Computed values

PBEsol gives C7 Si6 Sn1 (space group R3m) (+2.4% uniaxial strain along [0001]) a mean transverse strain of -0.237 %.

PBE+D3(BJ) gives S1 Se1 Zr1 (space group P3m1) (+2.4% uniaxial strain along [11-20]) a mean transverse strain of -0.456 %.

PBE predicts that TmVO4 (space group I41/amd) (-2% uniaxial strain along [110]) has a mean transverse strain of 0.777 %.

r²SCAN predicts that Au1 In1 O2 (space group R-3m) (-1% uniaxial strain along [11-20]) has a mean transverse strain of 0.266 %.

PBE gives Co2 Ni1 Si6 (space group P-3m1) (-1.2% uniaxial strain along [0001]) a mean transverse strain of 0.313 %.

r²SCAN gives Au1 Cu1 Sn2 (space group P3m1) (-1% uniaxial strain along [0001]) a mean transverse strain of 0.279 %.

PBEsol predicts that Ge3 Ti5 (space group P6_3/mcm) (-2% uniaxial strain along [1-100]) has a mean transverse strain of 0.559 %.

PBEsol predicts that Cr1 N6 Nb3 Ti2 (space group P3m1) (+2% uniaxial strain along [11-20]) has a mean transverse strain of -0.571 %.

PBE predicts that C4 Hf3 Zr1 (space group R-3m) (-2.25% uniaxial strain along [0001]) has a mean transverse strain of 0.500 %.

r²SCAN gives Al1 As5 Ga6 P2 (space group R3m) (+2% uniaxial strain along [0001]) a mean transverse strain of -0.333 %.

PBE predicts that CuPt-ordered InGaSb2 (+2% uniaxial strain along [0001]) has a mean transverse strain of -0.391 %.

PBEsol gives TlAlF4 (thallium tetrafluoroaluminate) (space group P4/mmm) (+3% uniaxial strain along [001]) a mean transverse strain of -0.424 %.

PBE predicts that Ge1 Sn1 (space group I-4m2) (+3.6% uniaxial strain along [110]) has a mean transverse strain of -0.994 %.

PBEsol predicts that hexagonal Rb3Sb (space group P63/mmc) (-1.5% uniaxial strain along [1-100]) has a mean transverse strain of 0.434 %.

r²SCAN predicts that Al2 Bi1 La1 O6 (space group I-42m) (-1.5% uniaxial strain along [001]) has a mean transverse strain of 0.482 %.

PBEsol gives F5 Li1 Na4 (space group R-3m) (-0.5% uniaxial strain along [0001]) a mean transverse strain of 0.134 %.

PBE gives MgSiO3 (magnesium metasilicate) (space group R32) (+1.2% uniaxial strain along [1-100]) a mean transverse strain of -0.299 %.

PBEsol gives CdS (cadmium sulfide) (space group P6_3mc) (+0.75% uniaxial strain along [0001]) a mean transverse strain of -0.237 %.

PBEsol gives Hf2 In1 Li1 O6 (space group R3) (+1% uniaxial strain along [0001]) a mean transverse strain of -0.176 %.

rev-vdW-DF2 predicts that CuGe2SnO5 (space group P3m1) (-0.75% uniaxial strain along [1-100]) has a mean transverse strain of 0.300 %.

PBE+D3(BJ) predicts that VSn2S6 (space group P-3m1) (-2% uniaxial strain along [11-20]) has a mean transverse strain of 0.589 %.

PBEsol gives NaGa4 (space group I4/mmm) (+0.5% uniaxial strain along [001]) a mean transverse strain of -0.116 %.

PBE predicts that Fe3 Mn1 Ni3 Pd1 (space group P4mm) (+1% uniaxial strain along [110]) has a mean transverse strain of -0.358 %.

PBE gives β-Si3N4 (space group P63/m) (+1% uniaxial strain along [0001]) a mean transverse strain of -0.179 %.